## orthorhombic ordered PdSn0.5Ge0.5 (#31), (100) face, thickness t = 3.6 Å
DFT (PBEsol) results
remark: doubtful: it includes the strain energy of another functional's geometry
surface energy: 1.19 J/m2

## tetragonal zirconium copper silicide ZrCuSi2 (#129), (100) face, thickness t = 7.3 Å
DFT (PBEsol) results
density of states within about 0.2 eV of the Fermi level: 0.574 states/eV per atom

## tetragonal PbGeSi14 (#111), Ga_Si (site 5 of 5), on 1 of 28 sublattice sites
DFT (PBE) results
lattice constant a: 5.557 Å
lattice constant c: 11.31 Å
mean distance from the doped site to its 4 nearest neighbours: 2.462 Å
change in volume per atom: 0.633 %

## monoclinic Au-Ag compound Au5Ag (#12), (110) face, thickness t = 8.2 Å
DFT (PBEsol) results
density of states within about 0.2 eV of the Fermi level: 0.307 states/eV per atom

## C (R-3)
HSE06@PBE results
computed band gap: 4.67 eV
lab value: C (diamond II, Fd-3m): band gap = 5.47 eV

## monoclinic gallium aluminum arsenide Ga2AlAs3 (#8), As_Ga⁰, 30-atom supercell
DFT (PBE) results
mean outward shift of the defect site's first shell of neighbours: 0.113 Å
largest shift of a host atom: 0.123 Å

## InGa2N3 (P63mc), As substituting for N (next to 1 Ga and 3 In), 1 in 18
r2SCANh results
computed widest gap near the Fermi level: 0.452 eV
computed gap between filled and empty levels: 0.452 eV

## monoclinic vanadium niobium telluride V2NbTe6 (#12)
r2SCAN+rVV10 results
density of states within about 0.4 eV of the Fermi level: 0.468 states/eV per atom

## monoclinic yttrium indium gallium nitride YIn2GaN4 (#8)
HSEsol results
computed widest gap near the Fermi level: 1.424 eV
computed gap between filled and empty levels: 1.424 eV

## Ta3WMo2 (Amm2), neutral Ta-on-Mo antisite (14-fold site), 36-atom cell, from the pure elements
r2SCAN meta-GGA results
formation energy: -0.05 eV

## KCu4S3 (P4/mmm), Se substituting for S (4-fold site), 1 in 12
r2SCAN meta-GGA results
lattice constant a: 3.864 Å
lattice constant c: 9.350 Å
mean distance from the doped site to its 4 nearest neighbours: 2.422 Å
change in volume per atom: 1.012 %

## cubic scandium iridium silicide Sc4Ir7Si6 (#229), Zr_Sc, on 1 of 8 sublattice sites
r2SCAN meta-GGA results
lattice constant a: 8.029 Å
mean distance from the doped site to its 12 nearest neighbours: 2.872 Å
change in volume per atom: 0.195 %